First-principles data

At the EAM (force field) level, CoNi5Ti [I4mm] shows a Hill shear modulus of 56.73 GPa, a VRH Young's modulus of 150.2 GPa, an elastic modulus C11 of 225.1 GPa, an elastic modulus C12 of 71.87 GPa, an elastic modulus C13 of 129.7 GPa and an elastic modulus C33 of 169.3 GPa.